First-principles data

| Crystal | Symmetry | Case | Functional | Remark | Result |
|---|---|---|---|---|---|
| Mg₃RhAg | Cmcm, No. 63 | neutral V_{Rh}, calculated in a cell of 30 atoms | DFT-HSE06 | - | density of states within about 0.4 eV of the Fermi energy 0.316 states/eV per atom |
| TiZnGa | P-6m2 | (11-20) surface, 16.7 Å film | r²SCAN+SOC | - | vacuum work function 4.67 eV |
| MgRh5Zn4 | P4/mmm | (110) surface, 6.4 Å film | DFT-HSE06 | - | vacuum work function 4.70 eV |
| CdHg₃S₄ | I-42m, No. 121 | Sb_{Cd}, substituted fraction x = 1/4 | revTPSS | - | computed largest energy gap near the Fermi level 0.218 eV; computed E_LUMO − E_HOMO 0.000 eV |
| In3AlAs2Sb2 | C2 | Si substituting for Al, 1 in 5 | DFT-r2SCAN | doubtful | substitutional energy 1.42 eV |
| W₂B₃ | Imm2, No. 44 | - | DFT-HSE06 | doubtful: it includes the strain energy of another functional's geometry | E_f -0.31 eV per atom |
| (101)-oriented Ba₈Mg surface | I4/mmm, No. 139 | slab thickness = 9.0 Å | DFT-PBEsol | - | surface energy 0.40 J m⁻² |
| BaCaSn | Pnma, No. 62 | - | vdW-DF3-opt1 | doubtful: it includes the strain energy of another functional's geometry | E_f -0.75 eV per atom |
| RuRh₂NiAl₄ | Amm2, No. 38 | Li_{Ni}, substituted fraction x = 1/4 | SOGGA | doubtful: it includes the strain energy of another functional's geometry | substitutional energy 1.02 eV |
| MgCd2S3 | P3m1 | Ga substituting for Cd (site 4 of 4), 1 in 12 | DFT-PBEsol | doubtful | substitutional energy 0.81 eV |
| Cu2HfSe3 | C2/m | - | DFT-PBEsol | - | volume per atom 20.1 A^3/atom |
| (010)-oriented ZrNbNiP surface | P2₁/m, No. 11 | slab thickness = 3.6 Å | DFT-PBEsol | - | density of states within about 0.2 eV of the Fermi energy 0.817 states/eV per atom |
| Sc₃Hf₂ZrN₆ | C2/m, No. 12 | neutral Sc_{Hf}, calculated in a cell of 36 atoms | DFT-r2SCAN | - | density of states within about 0.4 eV of the Fermi energy 0.212 states/eV per atom |
| Hf4Ni4BiSb3 | Fmm2 | - | N12 | doubtful: it includes the strain energy of another functional's geometry | ΔE_mix vs. Pmma HfNiBi and Pmma HfNiSb -2.030 meV atom⁻¹ |
| ZrTi₂WC₄ | C2/m, No. 12 | - | HISS | - | density of states within about 0.4 eV of the Fermi energy 0.226 states/eV per atom |
| V3Zn2N | P4132 | (001) surface, 9.7 Å film | DFT-r2SCAN | - | surface energy 2.88 J m⁻² |